DFT results

According to r²SCAN+rVV10 with PBEsol's Born charges and ε∞, RbTaO3 (perovskite) (stress-free, space group Amm2, pseudocubic axes a ≤ b ≤ c, single domain at 0 K and fixed strain) (remark: this method missed its lab check; a very soft mode makes the permittivity uncertain along one axis; functionals disagree over twofold along one direction; functionals disagree on whether it's polar; the cell is polar, so this may be a frozen ferroelectric's response; one mode may be slightly unstable; the soft mode is very sensitive to the pseudopotentials) has a static relative permittivity along the b axis of 76.6 and a static permittivity parallel to the c axis of 76.6.